We ran r²SCAN+rVV10 on polar orthorhombic (Pca21) ZrO2 with Lu on 3.12% of the cation sites and Ta on 3.12% of the cation sites (stress-free, one quasi-random Zr30LuTaO64 cell, single domain, axis 1 the long one and 3 along the polarization as counted from fluorite) (remark: not checked against measurements) and found that its C11 is 372 GPa, its C22 is 386 GPa, its C33 is 372 GPa, its C23 is 125 GPa, its C13 is 109 GPa and its C12 is 145 GPa.
When the gas-phase reaction SiMe3(dmp) → SiMe3 + dmp (dmp: 3-dimethylaminopropyl) is calculated with CCSD(T)//PBE0-D3(BJ) (remark: not checked against measurements), the bond dissociation enthalpy at 298 K is 372.2 kJ mol⁻¹.
We ran HSE06-D3(BJ)//r²SCAN+rVV10 on the reaction O-H* + Mo(NtBu)2(NMe2)2 → O-Mo(NtBu)2(NMe2)* + HNMe2 (Mo(NtBu)2(NMe2)2 = bis(tert-butylimido)bis(dimethylamido)molybdenum) on β-Si3N4(0001) surface terminated with 6.0 OH nm⁻² and 6.0 NH nm⁻² (simulation cell cross-section 1.50 nm²) (remark: r2SCAN+rVV10 missed its lab check on barriers; a lower path may exist; the saddle may be that of another motion; the slab has a lower form) and found that its surface reaction barrier starting from the adsorbed state is 0.05 eV and its apparent barrier (transition state vs. separated reactants) is -1.13 eV.
We ran harmonic transition-state theory on RPBE//rev-vdW-DF2 on the reaction Ni(CH2CHCH2)(Cp)* → Ni(Cp)* + CH2CHCH2* on Al/Ni-terminated NiAl(110) precovered with 12.8 Al per nm² (cell cross-section 0.94 nm^2) (remark: DFT didn't follow the whole path; may be too fast, as any rise to the separated fragments isn't counted) and found that its log10 of the forward rate constant in s⁻¹ at 200 °C is 7.2, its log10 of the forward rate constant in s⁻¹ at 300 °C is 8.3, its log10 of the forward rate constant in s⁻¹ at 400 °C is 9.0 and its log10 of the reactive sticking coefficient at 300 °C is -9.8.
We ran r²SCAN+SOC on PdTe2 in P-3m1 (r2SCAN structure) (remark: without dispersion, so weakly bound layers or chains may lie too far apart) and found that its (ρ₀λ)_a, constant mean free path is 14.1 ×10⁻¹⁶ Ω m², its ρ₀λ product along c (constant mean free path approximation) is 16.4 ×10⁻¹⁶ Ω m² and its ρλ product (constant mean free path, from the direction-averaged conductivity) is 14.8 ×10⁻¹⁶ Ω m².
When Al lattice sites left vacant at random in cubic Al3Sc (scandium trialuminide) in #221 (12.0 defects per 100 lattice sites, i.e. 16% of the Al sublattice) is calculated with r²SCAN on PBEsol geometries, the DOS at E_F is 0.42 states/(eV atom).
When an O atom (bonded to 2 In and 1 Ga; 1.60 Å from the defect) at interstitial H (charge +1; as a hydroxyl; nearest metals Ga at 2.5 Å, Ga at 2.7 Å, In at 2.7 Å, In at 2.7 Å and Ga at 2.8 Å) in amorphous In-Ga oxide (In:Ga = 1:1) is calculated with HSE06 on r²SCAN geometries (remark: such values missed their lab check; a learned potential made the glass), the C_Q(¹⁷O) is 3.14 MHz.
We ran ωB97X-D3(BJ) on gaseous HfPhCl3⁺ (doublet, cation of: trichloro(phenyl)hafnium) and found that its ZPVE is 2.532 eV.